When Hf substituting for Ta (site 2 of 3) in ZrTaC2 (P3m1) (1 in 9) is calculated with SevenNet-0 (machine-learned potential), the substitution energy is -0.80 eV.